First-principles data

We ran HSE06 (partly with r2SCAN force constants) + T-matrix and Boltzmann transport on a Ni(C) center in 4H-SiC [P63mc] (4H, C(k) site, q = +2, off-center Ni (vacancy-interstitial-like), no phonon-carrier scattering, n_def = 1×10²⁰ cm⁻³, orientational average) (remark: the same calculation in r2SCAN missed its lab check on dopants that give free carriers; the defect's scattering is probably a little low; from a small supercell, whose images affect the defect strongly) and found that its lattice thermal conductivity at 200 K is 222 W/(m K), its lattice thermal conductivity at 400 K is 110 W/(m K) and its lattice thermal conductivity at 600 K is 79.3 W/(m K).
When the hafnium copper silicide HfCuSi2 [P4/nmm] (at the r2SCAN equilibrium geometry) is calculated with DFT-PBEsol, the ballistic conductance per area (across the (001) plane) is 0.404 ×10¹⁵ S/m², the ballistic conductance per area (across the (100) plane) is 0.556 ×10¹⁵ S/m², the ballistic conductance per area (across the (110) plane) is 0.511 ×10¹⁵ S/m², the ballistic conductance per area (across the (101) plane) is 0.545 ×10¹⁵ S/m² and the ballistic conductance per area (across the (111) plane) is 0.512 ×10¹⁵ S/m².
We ran DFT (r2SCAN) on the intrinsic stacking fault on (111) in Al [Fm-3m] (under 3% compressive strain along the plane's normal, counting the work against that constant stress) (remark: rough) and found that its expansion normal to the fault is 0.04 Å.
When the second transition state in the aqueous cleavage of the In-N bond of [In(OH)3-NH2]⁻ (a cluster model of InN in an alkali) by HF (3 further explicit waters, etchant at 1 mol/L, a path on which the metal first binds the new group; at this point: In-N breaks) is calculated with ωB97M-V/SMD//B3LYP-D4, the In-N Wiberg bond order (bond to the leaving group) is 0.07, the intrinsic atomic orbital charge on the central In is 1.60 e and the intrinsic atomic orbital charge on the leaving N is -0.84 e.
We ran LAK on r2SCAN geometries on a Zn atom (bonded to 4 O; 3.96 Å from the defect) at interstitial H (charge -1; as a hydroxyl; nearest metals Zn at 2.2 Å, Zn at 2.3 Å, In at 2.5 Å, In at 2.6 Å and In at 2.6 Å) in amorphous In-Zn oxide (In:Zn = 1:3) (remark: such values missed their lab check; a learned potential made the glass; it may ionize in a larger cell; metals trap two of the electrons, and in HSE06 such forms are almost never as stable as charge +1; includes a lasting rearrangement of the glass) and found that its quadrupole coupling C_Q of ⁶⁷Zn is 18.4 MHz.
When boron replacing aluminum paired with oxygen replacing nitrogen at the 180-degree domain wall on (11-20) in wurtzite AlN (armchair wall between inversion domains, defect charge +1, coordinates (0.333, 0.667, 0) and (-0.333, 0.333, 0) referred to the nonpolar parent cell, one complex in 107 Å² of wall) is calculated with r2SCAN+rVV10 (remark: not checked against measurements; uncorrected for its images' field, which can attract the wall), the binding energy to the wall (positive if they attract) is 0.451 eV and the size of its energy difference between the two domains is 0.000 eV.
We ran r2SCAN-D4//ωB97X-D3(BJ) on the gas-phase dissociation SiMe2(OSiMe3) → SiMe2 + OSiMe3 (remark: not checked against measurements) and found that its bond dissociation energy at 0 K is 4.67 eV.
We ran rev-vdW-DF2//r2SCAN+rVV10 on the reaction SiH2Cl2(g) → SiHCl2* + H* (dissociative adsorption) at the two atoms of one dimer (bare Si and bare Si) on clean Ge(001)-2×1, with its top layer of Si (2.56 nm² cell) (remark: not checked against measurements) and found that its adsorption energy before reaction (negative if bound) is -0.35 eV and its reaction energy (from the separated reactants to the product) is -2.10 eV.
When PH2* ⟶ PH* + H* at the Si-terminated (011) facet of IrSi (lattice constants b < a < c) is calculated with harmonic transition-state theory on rev-vdW-DF2 (remark: this method missed its lab check on barriers), the log10 of the forward rate constant in s⁻¹ (200 °C) is 7.9, the log10 of the forward rate constant in s⁻¹ (300 °C) is 8.8, the log10 of the forward rate constant in s⁻¹ (400 °C) is 9.5 and the log10 of the backward rate constant in s⁻¹ (300 °C, per site at unit coverages) is 7.1.
When the gas-phase reaction HfBr2 → HfBr + Br is calculated with ωB97M(2)//PBE0-D3(BJ) (remark: not checked against measurements; spin-orbit coupling is treated only roughly), the bond dissociation enthalpy at 298 K is 458.8 kJ/mol.
We ran hybrid DFT (HSE06) on interstitial O in amorphous In-Ga-Zn oxide (In:Ga:Zn = 1:1:2) (at a site where it rests at charge 0 as a peroxide ion, with O bonded to Ga at 1.93 Å, In at 2.19 Å, and O bonded to In at 2.07 Å, Zn at 2.20 Å) (remark: a learned potential made the glass; not checked against measurements, and a related check on crystals missed; one site in one model) and found that its transition level above valence band (0/-2) is 1.58 eV.
When zinc blende AlN doped with 16.7% Cr on the cation sites (fully relaxed Al40Cr8N48 supercell, one special quasi-random structure) is calculated with DFT (LDA) (remark: not checked against measurements), the lattice constant a is 4.352 Å.
When a free pair of neutral helium and strontium atoms (state: lowest found, energy reference: free atoms) is calculated with scalar-relativistic r2SCAN (remark: not checked against measurements), the interaction energy (0.07 Å apart) is 9115.5 eV, the interaction energy (0.1 Å apart) is 5342.0 eV, the interaction energy (0.125 Å apart) is 3713.9 eV, the interaction energy (0.15 Å apart) is 2695.5 eV, the interaction energy (0.2 Å apart) is 1556.1 eV and the interaction energy (0.25 Å apart) is 992.4 eV.
When Mo(NH2)F2*-to-Mo(HF)(NH)F* conversion on Mo/N-terminated beta-Mo2N(001) is calculated with harmonic transition-state theory on optB88-vdW//rev-vdW-DF2 (remark: the same calculation in rev-vdW-DF2 missed its lab check on barriers), the log10 of the forward rate constant in s⁻¹ (200 °C) is -1.8, the log10 of the forward rate constant in s⁻¹ (300 °C) is 0.9, the log10 of the forward rate constant in s⁻¹ (400 °C) is 2.8 and the log10 of the backward rate constant in s⁻¹ (300 °C) is 11.1.
When the yttrium nickel silicide YNiSi [Pnma] (r2SCAN-relaxed structure, b < a < c) is calculated with PBEsol + Boltzmann transport with a constant relaxation time (remark: the same calculation in r2SCAN missed its lab check on Hall coefficients for a constant mean free path; so anisotropic that a polycrystal's value can lie far from the mean), the ordinary weak-field Hall coefficient at 295 K (negative if electron-like) (field along a) is 5.35 ×10⁻¹⁰ m³/C, the ordinary weak-field Hall coefficient at 295 K (negative if electron-like) (field along b) is -0.919 ×10⁻¹⁰ m³/C, the ordinary weak-field Hall coefficient at 295 K (negative if electron-like) (field along c) is 2.84 ×10⁻¹⁰ m³/C and the ordinary weak-field Hall coefficient at 295 K (negative if electron-like) (averaged over directions) is 2.42 ×10⁻¹⁰ m³/C.
When a full inhibitor layer of butanethiol (bound by BuSH + OH* → C4H9S* + H2O) on amorphous InGaZnO4 surface with an OH density of 6.9 nm⁻² (1.16 nm² supercell, coverage of 5.2 molecules/nm²) is calculated with r2SCAN+rVV10 (remark: one patch of a glass that a learned potential made; the slab has a lower form), the diameter of the widest opening once the most weakly held molecule is removed is 1.9 Å, the fraction of the surface covered by the molecules' van der Waals spheres is 0.97, the diameter of the widest opening is 1.3 Å and the mean height of the molecules' top atoms above the surface is 5.5 Å.
We ran transition-state theory on HSE06-D3(BJ)//r2SCAN+rVV10 on the reaction Si-H* + SnCl4 → Si-Cl* + SnHCl3 on H-passivated Si(100)-2×1 with each dimer atom bonded to one H (1.18 nm² slab cell, gas phase at 10 Pa) (remark: r2SCAN+rVV10 missed its lab check on sticking probabilities) and found that its Arrhenius activation energy of the reaction from the adsorbed state (250 °C) is 1.01 eV, its log10 of the rate constant of the reaction from the adsorbed state in s⁻¹ (250 °C) is 2.6, its log10 of the reverse rate constant in s⁻¹ (250 °C) is 1.1 and its log10 of the reaction probability per collision (250 °C) is -9.0.
When the reaction OH* + CF3COOH → O2CCF3* + H2O (surface group's replacement) on hydroxylated rutile-phase SnO2(110) bearing 4.7 terminal and 4.7 bridging OH groups per nm² (A = 1.29 nm² per surface cell) is calculated with ωB97M-V//r2SCAN+rVV10 (remark: not checked against measurements; sensitive to the slab's thickness), the activation barrier (from the adsorbed state) is 0.91 eV, the transition-state energy (relative to the separated reactants) is 0.10 eV and the reverse barrier (from the adsorbed products) is 0.93 eV.
We ran r2SCAN+rVV10 on the band of the Mo-N stretch of NH2 bonded to Mo (one mode per cell) at the reacting site after the step N-MoF5* + NH3 → N-MoF4(NH2)* + HF (earlier: MoF6 binds at N-H and loses F as HF; one surface proton had also moved) on β-Si3N4(0001) (NH2: 6.0 nm⁻², NH: 6.0 nm⁻²) (in-plane cell area of 1.5 nm²) (remark: the product may have lower forms) and found that its mean length of the stretching bonds is 1.933 Å and its Cartesian force constant between the bond's two atoms (along the bond) is 20.1 eV/Å².
When the band of the bend of OH bonded to three Zn (the higher in wavenumber of 2 such; 2 modes per cell) at the reacting site before the step O-H* + SiMe3(NMe2) → O-SiMe3* + HNMe2 on hydroxylated wurtzite ZnO(0001), with 5.6 bridging OH per nm² (1.1 nm² cell) is calculated with r2SCAN+rVV10 (remark: such values missed their lab check in r2SCAN+rVV10; the slab has an unscreened polarization field), the harmonic wavenumber (intensity-weighted mean) is 592 cm-1 and the harmonic wavenumber with D in place of H is 442 cm-1.
We ran ωB97M-V without VV10//ωB97X-D3(BJ) on gaseous GeH3(NiPr2) (name: (diisopropylamino)germane) (remark: not checked against measurements) and found that its mean static electronic polarizability is 17.0 Å³.
When zinc blende AlN with Hf on 8.33% of the cation sites and C on 8.33% of the anion sites (stress-free, one quasi-random Al44Hf4C4N44 cell) is calculated with DFT-PBEsol (remark: not checked against measurements), the lattice constant a is 4.437 Å.
We ran DFT (r2SCAN) on a Pt(i) center in Pt-Al compound Pt2Al3 [P-3m1] (remark: not checked against measurements; a lower path may exist) and found that its migration volume (along c) is 7.7 Å³, its Vineyard attempt frequency (along c) is 4.1 THz and its magnitude of the saddle's imaginary frequency (along c) is 3.0 THz.
We ran LAK on r2SCAN geometries on heavily doped InAs (F-43m) with 1.56% substitution of In by Si ([Si] = 2.8×10²⁰ cm⁻³) (ordered doping with neutral centers, lattice parameters constrained to undoped r2SCAN+rVV10 values, excluding spin-orbit coupling) (remark: the same calculation in HSE06 missed its lab check) and found that its rise of the absorption edge (undoped host with as many electrons in rigid bands) is 1.153 eV, its optical effective mass (undoped host with as many electrons in rigid bands) is 0.242 m_e and its unscreened plasma energy (undoped host with as many electrons in rigid bands) is 1.26 eV.